Formula  Case  Theory  Remark  Log10 of the net rate per site in s⁻¹, ignoring competing reactions (150 °C)  Log10 of the net rate per site in s⁻¹, ignoring competing reactions (250 °C)  Log10 of the net rate per site in s⁻¹, ignoring competing reactions (350 °C)
a-SiO2 with a surface OH coverage of 4.1 per nm²  reaction Ru(tmm)(CO)3 → Ru(tmm)(CO)2* + CO (Ru(tmm)(CO)3 = tricarbonyl(trimethylenemethane)ruthenium) at a full inhibitor layer of CF3COOH (bound by CF3COOH + OH* → C2O2F3* + H2O; 3.4 per nm²), 1.45 nm² periodic slab, gas held at 10 Pa  transition-state theory on r2SCAN+rVV10  not checked against measurements; an unconfirmed saddle; one patch of a glass that a learned potential made; the separated products may be too high; the slab has a lower form; with estimated vibrations  -21.6  -17.8  -15.2